[r2SCAN meta-GGA] orthorhombic LaLuS₃ in Cmcm: atomic volume = 24 Å^3/atom